Calculated properties

When tetragonal Co2 Si2 Zr1 (space group I4/mmm, no. 139) (single-crystalline, specularity parameter p = 0, average over crystal orientations) is calculated with RPBE + a Boltzmann size-effect model (remark: not checked against measurements; its bulk resistivity comes from a calculation that missed its lab check), the resistivity of a 5 nm wide square wire at 295 K is 44.0 micro-ohm cm, the resistivity of a 10 nm wide square wire at 295 K is 29.6 micro-ohm cm, the resistivity of a 20 nm wide square wire at 295 K is 22.3 micro-ohm cm and the resistivity of a 50 nm wide square wire at 295 K is 18.0 micro-ohm cm.